Calculated properties

rev-vdW-DF2//r²SCAN+rVV10 predicts that MoO2Cl2 adsorbed on a full inhibitor layer of aniline (bound by aniline + OH* → C6H6N* + H2O; 2.7 per nm²), less one molecule per cell, on amorphous TiO2 film surface with an areal OH density of 4.1/nm² (1.46 nm² periodic slab model) (remark: not checked against measurements; one patch of a glass that a learned potential made) has a non-dissociative adsorption energy (negative if bound) of -1.20 eV.